According to DFT (r2SCAN), the (30-1) surface of Mg2Ge2SbP3 (C2) has a surface energy of 0.7 J m-2.
According to DFT (r2SCAN), the (110) surface plane of tetragonal ordered In$_{0.5}$Al$_{0.5}$Te (I4/mcm) has a surface energy of 0.1 J m-2.
According to r2SCAN+rVV10, the (001) surface plane of tetragonal Ca$_2$BiF (P4/nmm) has a surface energy of 0.6 J m-2.
According to DFT (r2SCAN), the (001) surface plane of monoclinic Pr$_2$CuSi$_2$ (C2/m) has a surface energy of 1.1 J m-2.
At the DFT (r2SCAN) level, the (301) surface plane of tetragonal VAu$_4$ (I4/m) shows a surface energy of 1.2 J m-2.
At the DFT (r2SCAN) level, the (21$\bar{3}$0) surface plane of hexagonal HfTiAl (P6$_3$/mmc) shows a surface energy of 2.2 J m-2.
According to DFT (r2SCAN), the (12$\bar{1}$) surface plane of monoclinic BaBS$_3$ (P2$_1$/c) has a surface energy of 0.4 J m-2.
According to DFT (PBEsol), a (107)-oriented SrZnBi2 surface (I4/mmm) has a surface energy of 0.5 J m-2.
At the DFT (r2SCAN) level, the (110) surface plane of tetragonal YZr$_2$N$_3$ (I4/mmm) shows a surface energy of 1.3 J m-2.
At the r2SCAN+rVV10 level, the (100) surface plane of orthorhombic Mg$_2$ZnTe$_3$ (Cmc2$_1$) shows a surface energy of 0.4 J m-2.
According to DFT (r2SCAN), the (111) surface of CuTa2O6 (P42/mnm) (remark: may be polar) has a surface energy of 1.1 J m-2.
At the DFT (r2SCAN) level, the (100) surface of HgGa2Se3 (C2/m) shows a surface energy of 0.1 J m-2.
At the r2SCAN+rVV10 level, the (10$\bar{1}$4) surface plane of rhombohedral Fe$_5$Ir$_3$ (R$\bar{3}$m) shows a surface energy of 2.7 J m-2.
At the DFT (r2SCAN) level, the (111) surface plane of tetragonal Y$_3$C$_5$ (P4/mmm) shows a surface energy of 1.1 J m-2.
According to DFT (r2SCAN), the (20$\bar{1}$) surface plane of monoclinic PbGa$_4$O$_8$ (C2/m) has a surface energy of 0.8 J m-2.
At the DFT (r2SCAN) level, the (110) surface plane of cubic ZrRu$_3$C (Pm$\bar{3}$m) shows a surface energy of 2.9 J m-2.